compound, case, method, remark, result
"W (110), bare", "reaction Hf(OiPr)4 → Hf(OiPr)3* + OiPr* (Hf(OiPr)4 = tetraisopropoxohafnium), 1.48 nm² supercell", optB88-vdW//r2SCAN+rVV10, not checked against measurements, "ΔE, separated reactants → adsorbed products, annealed surface -3.37 eV"
Er/F co-substituted rutile TiO2 (1 Ti-site Er and 1 O-site F per 8 f.u.), "lowest-energy configuration found, relaxed to zero stress, space group Cm", r2SCAN+rVV10, not checked against measurements, effective coordination number (ECN) of erbium 6; max. Er displacement from ideal site 0.05 Å; max. O displacement from ideal site 0.25 Å; max. F displacement from ideal site 0.05 Å
isolated neutral Cr–Pt diatomic system, "energy: CM frame, scattering: classical, potential: repulsive part, state: lowest found", scalar-relativistic MP2, "not checked against measurements; less sure, as one determinant describes the pair poorly; far from CCSD(T), as second order isn't enough", diffusion cross-section Q⁽¹⁾ at E = 100 eV 4.07 Å²; diffusion cross-section Q⁽¹⁾ at E = 300 eV 2.69 Å²; diffusion cross-section Q⁽¹⁾ at E = 1000 eV 1.56 Å²; diffusion cross-section Q⁽¹⁾ at E = 3000 eV 0.860 Å²
"SiH4 adsorbed on 4H-SiC(0001), with one OH on each top Si atom", "coverage 1.02 per nm², intact", RPA+rSE@PBEsol//r2SCAN+rVV10, not checked against measurements; an idealized termination, "adsorption energy, negative when adsorption is favourable -0.18 eV"
MoH2(cyclo[CCHCHCHCH])Cp adsorbed on Mo(110), -, rev-vdW-DF2, -, "minimum Mo-Mo bond length between adsorbate and surface 2.59 Å; nearest-neighbour C_ads–Mo_surf distance 2.29 Å; nearest-neighbour H_ads–Mo_surf distance 1.94 Å; longest Mo–C bond in the adsorbed species 2.37 Å; r_max(C–C), adsorbate-internal bonds 1.49 Å; longest Mo–H bond in the adsorbed species 1.92 Å"
gas-phase electron-impact dissociative ionization e + MnCl(CO)5 → Mn(CO)5⁺ + Cl + 2e, -, ωB97M-V//ωB97X-D3(BJ), not checked against measurements, minimum energy thermochemically required for the reaction at 0 K 10.47 eV
bare amorphous Al2O3, "Cl atom (bonded to Hf, and to Al of the surface; one of 2 alike) of intact adsorbed HfCl4, coverage 0.90 per nm²", r2SCAN ΔSCF on r2SCAN+rVV10 geometries, "not checked against measurements; one small patch, and a learned potential made the glass; at best metastable, as a reacted form is lower", "Cl 2p3/2 CLS vs. Hf-bonded Cl in gas-phase HfCl4 -0.72 eV; Cl 2p3/2 XPS shift due to initial-state effects, relative to Hf-bound Cl in HfCl4 vapor 0.13 eV; screening term in ΔEB(Cl 2p3/2) relative to Hf-bound Cl in HfCl4(g) -0.85 eV"
gas-phase ion-pair formation e⁻ + ZrCp(NMe2) → ZrCp⁺ + NMe2⁻ + e⁻, -, r2SCAN-D4//ωB97X-D3(BJ), not checked against measurements, minimum energy thermochemically required for the reaction at 0 K 8.70 eV
SFBr + F⁻ channel of DEA to gaseous SF2Br, -, B2GP-PLYP-D3(BJ)//ωB97X-D3(BJ), not checked against measurements, minimum energy thermochemically required for the reaction at 0 K -1.31 eV
process ZrFCl2(g) + e⁻ → ZrCl2(g) + F⁺(g) + 2e⁻, -, B2GP-PLYP-D3(BJ)//ωB97X-D3(BJ), not checked against measurements, minimum energy thermochemically required for the reaction at 0 K 24.18 eV
amorphous Al2O3 on an amorphous SiO2 substrate, O atom (bonded to 2 Si at 1.60 to 1.61 Å with an angle of 150°; 2.4 Å from the defect's centre; 6.4 Å into the amorphous SiO2 from the interface) at an O vacancy (charge 0; 5.9 Å into the amorphous SiO2 from the interface) in a stack, PBEsol ΔSCF on HSE06 geometries, atoms' shifts narrowly missed their lab check; one small model of the interface, "O 1s core-level shift relative to the same atom in the defect-free structure -0.25 eV; O 1s core-level shift in the initial-state approximation, with respect to the same atom in the absence of the defect 0.04 eV; final-state contribution to the O 1s core-level shift relative to the same atom without the defect -0.29 eV"
phosphorus atom replacing selenium in a free-standing 1T-HfSe2 monolayer, -, HSE06, "such sites, shapes and spins missed their lab check", "total spin magnetisation (q = -1) 0.0 μB; distance from P to the nearest Hf atom, charge state q = -1 2.51 Å; Bader charge on P (q = -1) -1.33 e"
otherwise H-terminated Si(110), "reaction SiF4(g) → SiF3* + F* (dissociative adsorption) at two bonded surface atoms (bare Si and bare Si), 1.25 nm² supercell", r2SCAN+rVV10, this method missed its lab check on barriers, Ea (from the adsorbed state) 0.46 eV; ETS relative to the separated reactants 0.20 eV; energy barrier in the reverse direction 2.15 eV; overall Ea (max. rise from any state to a later state) 0.46 eV
bare (100) face of MgO, "F atom (bonded to 2 Mg of the surface) of reacted F2 (split into 2 × F (on Mg)), adsorption density 0.71 nm⁻²", r2SCAN on r2SCAN+rVV10 geometries, other products may be lower, "Bader effective charge of fluorine in the ground state -0.88 e; Bader charge on core-ionised F, counting the hole's positive charge -0.02 e; gain in QTAIM electron population of the adsorbate due to the core hole (exaggerates the charge transfer) 0.15"
gaseous Ir(OH)⁻, anion of: hydroxoiridium, ωB97M-V//ωB97X-D3(BJ), a ground state's spin is unsure, spin multiplicity of the ground state 4
"O-terminated TiN(111) (1 ML of O on the sites of the next N layer, with H on one third of the O atoms)", "surface O atom (bonded to H and 3 Ti; donating an H bond to Br; level with the adsorbate-free surface's top heavy atom) beside reacted HBr (split into Br (with no bond to the surface) and H (on O)), adsorption density 1.08 nm⁻²", RPBE ΔSCF on r2SCAN+rVV10 geometries, "its lab check passed, but had no case like this; an idealized termination; other products may be lower", "O 1s core-level binding energy (CLBE, Fermi-level reference, aligned to one measured peak) 531.32 eV"
Cu at the Σ3 (112)[1-10] symmetric tilt grain boundary in fcc Ir, "substituting for Ir, 2.76 solute atoms per nm²", r2SCAN + Landauer transport, this method missed its lab check on pure metals' clean boundaries; may not be converged, RA_doped − RA_clean 0.162 fΩ m²; ASR (area-specific resistance) 0.737 fΩ m²; mean electron reflection probability 59.6 %; Landauer conductance divided by cross-sectional area 0.8083 ×10¹⁵ S/m²
reaction Al(C2H5)(EtCp)* → Al(EtCp)* + C2H5* on Al-terminated RuAl(100), -, RPBE//rev-vdW-DF2, this method puts whole depositions too far uphill, ΔrE for separately adsorbed species -0.01 eV
the gas-phase dissociative electron attachment e⁻ + WH6 → WH5⁻ + H, -, r2SCAN-D4//ωB97X-D3(BJ), not checked against measurements, minimum energy thermochemically required for the reaction at 0 K 1.42 eV
the gas-phase ion-pair formation e⁻ + HfMe(OMe) → HfMe⁺ + OCH3⁻ + e⁻, -, PBE0-D3(BJ)//ωB97X-D3(BJ), not checked against measurements, minimum energy thermochemically required for the reaction at 0 K 9.95 eV
Cu adatom on a free-standing 1H-MoTe2 monolayer with a V_Te2 column vacancy (top and bottom Te of the same column missing), -, r2SCAN+rVV10, this method missed its lab check, "E_bind at the most favourable binding site, free-atom reference, positive when bound 3.14 eV; energy at the penetration transition state, referenced to the free atom -2.38 eV; energy of the Cu atom at its global minimum site, bulk Cu as reference 0.99 eV; ΔETS for passing through the sheet (ref. bulk Cu) 1.76 eV; most favorable site energy, adatom on the perfect sheet as reference -1.39 eV; transition-state energy for passing through the sheet, relative to an adatom on the pristine sheet -0.62 eV"
"AlN(0001), with NH2 on three in four of the top Al atoms and NH3 on the rest", "reaction N-H* + MoO2(acac)2 → N-MoO(OH)(acac)2* (MoO2(acac)2 = bis(acetylacetonato)dioxomolybdenum), 1.00 nm² cell", optB88-vdW//r2SCAN+rVV10, r2SCAN+rVV10 missed its lab check on barriers; a higher saddle may lie on the way; crowded by its periodic images; other bonds change too; the polar slab has an unscreened field, Ea from the adsorbed state 1.28 eV; TS energy relative to separated reactants 0.06 eV
"methylated amorphous SiO2 (a model of SiOCH), with 2.8 Si-CH3 and 1.4 OH per nm², carrying the product of Ru(chd)(CO)3 → Ru(chd)(CO)2* + CO", "reaction Ru(chd)(CO)2* + H2 → Ru(chd)(CO)(H2)* + CO, 1.45 nm² supercell", HSE06-D3(BJ)//r2SCAN+rVV10, "not checked against measurements; an approximate top, which may be no true saddle; an unconfirmed saddle; one patch of a glass that a learned potential made; the slab may have a lower form", Ea from the adsorbed state 1.35 eV; TS energy relative to separated reactants 1.25 eV
isolated neutral Ar–In diatomic system, "lowest-energy state found, classical scattering from the repulsive branch, In incident on Ar at rest, as a function of laboratory energy", scalar-relativistic r2SCAN, not checked against measurements, cross-section for nuclear stopping at an energy of 387 eV 657 eV Å²; cross-section for nuclear stopping at an energy of 1162 eV 1150 eV Å²; cross-section for nuclear stopping at an energy of 3874 eV 2020 eV Å²; cross-section for nuclear stopping at an energy of 11623 eV 2960 eV Å²